We ran RPBE on rescaled PBEsol geometries on the solute Mo on the (111) surface of Cu in Fm-3m (unreconstructed, with the A step (close-packed, with a square microfacet), on the vicinal (557) surface with terraces 12.4 Å wide, one Mo per 7.6 Å of step, with Mo as an adatom on the terrace, in an fcc hollow) (remark: relaxed with another moment than this method's) and found that its magnetic moment of Mo is 3.6 μB.

When the Mo solute atom at the (0001) surface of Ru in P6$_{3}$/mmc, No. 194 (terrace adsorption of atomic Mo at the hcp hollow, line density 1/(8.1 Å) parallel to the close-packed B ledge (triangular riser), unreconstructed (01$\bar{1}$9) vicinal face, terraces of mean width 10.5 Å bounded alternately by A and B ledges) is calculated with DFT (PBEsol), the magnetic moment of Mo is 0.0 μB.

When Mo$_{\mathrm{i}}$ in Ti$_{2}$AlC in P6$_{3}$/mmc, No. 194 is calculated with r2SCAN meta-GGA, the magnetic moment of Mo is 0.0 μB, the relaxation volume is 11.2 Å³, the shortest Mo-Al distance is 2.43 Å and the shortest Mo-Ti distance is 2.61 Å.